DFT results

crystal; system; functional; remark; result
pseudomorphic Cu on Ru(0001); -; r2SCAN+rVV10; -; lattice misfit of the film to the substrate, relative to the film's own fcc (111) (positive = film under tensile strain) 7.1 %
oxygen vacancy near the interface of (0001)-oriented GaN with Al2O3; 2.7 Å into amorphous Al2O3 from interface 1 (Ga face, (0001), of GaN), site bonded to 3 Al; HSE06; "one site in one model; a metastable level; a nearby site is lower; a lower state of another sort isn't counted; the carrier is trapped on other atoms nearby; not converged with the cell's size; this method missed its lab check"; "E_t − E_v (+1/0), GaN 2.88 eV; trap level (+1/0) below E_C of GaN 0.33 eV; (+1/0) charge transition level above the VBM of amorphous Al2O3 3.58 eV; E_CBM(a-Al2O3) − ε(+1/0) 1.85 eV"